| formula | system | functional | remark | result |
|---|---|---|---|---|
| α-cristobalite SiO2(101) surface with 4.9 single silanol groups/nm² | reaction Ge-O-H* + ZnEt2 → Ge-O-ZnEt* + C2H6 (next cycle's ligand exchange; following O-H* + GeCl4 → O-GeCl3* + HCl and then O-GeCl3* + H2O → O-GeCl2(OH)* + HCl and then O-GeCl2(OH)* + H2O → O-GeCl(OH)2* + HCl and then O-GeCl(OH)2* + H2O → O-Ge(OH)3* + HCl; the grafted Ge is bonded to one O of the surface), 1.63 nm² supercell | rev-vdW-DF2//r2SCAN+rVV10 | r2SCAN+rVV10 missed its lab check on barriers | activation energy E_a measured from the adsorbed state 0.86 eV; TS energy relative to isolated reactants 0.24 eV; overall E_a (max. rise from any state to a later state, incl. desorption) 0.86 eV |
| Ge(111), with one H on each top Ge atom | etch step (*Ge)GeH3 → *GeH + GeH2(g) (GeH2 leaving; once the site has reacted with 2 H2), 1.25 nm² cell | r2SCAN+rVV10 | this method missed its lab check on barriers; a lower path may exist; the products lie above the transition state; the saddle covers only part of the step | activation energy 1.50 eV; overall E_a (max. rise from any state to a later one, incl. desorption) 1.99 eV |